Computed values

otherwise H-covered 4H-SiC(000-1) with bilayer steps, reaction C2H5* → H* + C2H4(g) (β-hydride elimination; the group's β H atom goes to the Si atom that bore the alkyl) at two neighbouring atoms of a step's edge (Si-C2H5 and Si-H), 2.62 nm² cell by r2SCAN+rVV10 => zero-point correction to the activation barrier -0.15 eV, zero-point correction to the reaction energy (to the separated products) -0.18 eV
monoclinic HfO2 (space group P21/c), interstitial Ir, net spin 1 μB at charge 0 and 0 μB at charge -1, in a metastable form at charge 0 by r2SCAN + one-dimensional multiphonon theory with HSE06 coupling (remark: one charge is never the lowest (negative U); the carrier changes its orbital on the way; such values missed their lab check badly, and real capture can be far faster) => direct multiphonon capture cross-section at 300 K (electron capture at charge 0) 2.1e-17 cm²
gaseous RuCp(dmpd), name: (cyclopentadienyl)(2,4-dimethylpentadienyl)ruthenium by PBE0-D3(BJ)//ωB97X-D3(BJ) (remark: not checked against measurements; the ion is at best metastable) => adiabatic electron affinity (the anion is rearranged) -0.49 eV, anion vertical detachment energy (the anion is rearranged) 1.19 eV
a-In-Zn-O (cation ratio In:Zn = 1:1), O atom (bonded to 2 In and 2 Zn; 2.89 Å from the defect) at an O vacancy (charge 0; the missing O was bonded to 1 In and 3 Zn; nearest metals Zn at 1.4 Å, Zn at 1.8 Å, Zn at 1.9 Å, In at 2.3 Å and Zn at 3.0 Å) by LAK on r2SCAN geometries (remark: such values missed their lab check; a learned potential made the glass) => quadrupole coupling C_Q of ¹⁷O -2.02 MHz
zinc-blende Si₀.₅Ge₀.₅, complex formed by an interstitial H atom and P at the Si position, an ordered alloy, charge +1, spin 1/2, about C3v symmetry, nucleus: H with 1 P at 1.50 Å and 1 Ge at 1.85 Å, part of the defect, 1.85 Å from the atom with the most spin by r2SCAN on HSE06 geometries (remark: this charge is never the stable one) => net spin on the atom (in its Voronoi cell) 0.133 electrons
InN, Co at the In position by r2SCAN with HSE06 band edges (remark: a further charge may be stable; this method missed its lab check) => lowest stable charge 0.00 e
bare rutile TiO2(110), ordered monolayer of the phosphonic acid C8H19O3P (R-PO(OH)2 → RPO3H* + H*, R = octyl, H* on a surface anion) by BEEF-vdW on rev-vdW-DF2 geometries (remark: this kind of calculation missed its lab check; sensitive to the slab's thickness; at one density or more, not every molecule is bonded to the surface; at one density or more, protons moved, so the layer isn't quite the equation's product) => packing density with the lowest energy per molecule (out of 2.61, 3.49 and 5.23) 2.61 molecules/nm²
clean (110) surface of molybdenum, C atom (bonded to H and 2 O, and to Mo of the surface) of intact adsorbed HCOOH, coverage 0.89 per nm² by r2SCAN ΔSCF on r2SCAN+rVV10 geometries (remark: not checked against measurements) => core-level C 1s binding-energy shift (relative to C bonded to H and 2 O in gaseous HCOOH, after adding the adsorbate-free surface's work function) -4.93 eV, initial-state part of the C 1s shift (relative to C bonded to H and 2 O in gaseous HCOOH, after adding the adsorbate-free surface's work function) -0.62 eV, final-state (screening) part of the C 1s shift (relative to C bonded to H and 2 O in gaseous HCOOH, after adding the adsorbate-free surface's work function) -4.31 eV
reaction TaI* + H* → Ta* + HI* on Si-terminated TaSi₂(101̄2) by harmonic transition-state theory on r2SCAN+rVV10//rev-vdW-DF2 (remark: the same calculation in rev-vdW-DF2 missed its lab check on barriers) => log10 of the forward rate constant in s⁻¹ (200 °C, per site at unit coverages) -18.1, log10 of the forward rate constant in s⁻¹ (300 °C, per site at unit coverages) -12.6, log10 of the forward rate constant in s⁻¹ (400 °C, per site at unit coverages) -8.7, log10 of the backward rate constant in s⁻¹ (300 °C, per site at unit coverages) 12.1
amorphous InGaZnO₄ quenched at 270 K/ps, Zn atom (neighbours O at 1.92, 1.98 and 2.00 Å; H at 1.70 Å; nearest metal Zn at 2.82 Å; 1.7 Å from the defect) at interstitial H (charge -1; as H on metal; nearest metals Zn at 1.7 Å, In at 1.8 Å, Ga at 2.5 Å, Zn at 3.3 Å and Zn at 3.3 Å) by LAK on r2SCAN geometries (remark: such values missed their lab check; a learned potential made the glass; usually not the lowest form at this charge) => quadrupole coupling C_Q of ⁶⁷Zn 23.4 MHz, field-gradient asymmetry η 0.70
decomposition NiI* ⟶ Ni* + I* over Al/Ni-terminated NiAl(110) by optB88-vdW//rev-vdW-DF2 (remark: the same calculation in rev-vdW-DF2 missed its lab check) => activation barrier from the adsorbed reactant 0.43 eV
rutile MgF₂ (space group P4₂/mnm, no. 136), P at the F position, with the pure elements as reservoirs by rev-vdW-DF2 with HSE06 band edges (remark: an unsure finite-size correction; not checked against measurements) => formation energy with Fermi level in mid gap 9.84 eV, most stable charge with Fermi level in mid gap 2 e
AlN(0001) with three NH₂ and one NH₃ per four surface Al atoms, reaction N-H* + MoO2Br2 → N-MoOBr2(OH)*, 1.00 nm² cell by ωB97M-V//r2SCAN+rVV10 (remark: not checked against measurements; other bonds change too; the polar slab has an unscreened field) => reaction energy (from the separated reactants to the adsorbed products, with the surface annealed) -1.02 eV
a 5-atom Fe cluster on Ru(0001), lowest form found, unreacted with the surface by r2SCAN+rVV10 (remark: this method missed its lab check; a larger cell may hold a lower, longer shape; the program warned about an electronic state; its magnetic state differs between methods) => energy to detach one atom as an isolated adatom 0.28 eV
bond scission of adsorbed CH₃OH that gives CH₃* and OH* on Si-terminated MoSi₂(112) with the tetragonal crystal structure by RPBE//rev-vdW-DF2 => activation barrier from the adsorbed reactant 0.80 eV, energy of the transition state relative to the gas-phase reactant 0.59 eV
clean (110) surface of tungsten, surface W atom (bonded to 10 W, and to 2 C of the adsorbate; 0.1 Å below the adsorbate-free surface's top heavy atom) beside intact adsorbed Mo(CO)6, coverage 0.88 per nm² by r2SCAN ΔSCF on r2SCAN+rVV10 geometries (remark: its lab check passed, but had no case like this; at best metastable, as a reacted form is lower) => core-level W 4f7/2 binding energy (from the Fermi level, calibrated to one measured line) 30.96 eV, core-level W 4f7/2 binding-energy shift (relative to the substrate's own line) -0.43 eV, initial-state part of the W 4f7/2 shift (relative to the substrate's own line) -0.37 eV, final-state (screening) part of the W 4f7/2 shift (relative to the substrate's own line) -0.06 eV